r²SCAN run on Au3O2Rb7 (I4/mmm) finished: distance to the convex hull = 19 meV per atom, E_coh = 2.44 eV per atom, crystal density = 4.77 g/cc, formation energy E_f calculated with spin–orbit coupling (SOC) = -0.646 eV per atom
r²SCAN run on Nb2RuGa3 (P63/mmc) finished: partial DOS of Nb 4d states at EF per eV and Nb atom = 1.19, partial DOS of Ru 4d states at EF per eV and Ru atom = 1.13, partial DOS of Ga 4s states at EF per eV and Ga atom = 0.012, partial DOS of Ga 4p states at EF per eV and Ga atom = 0.15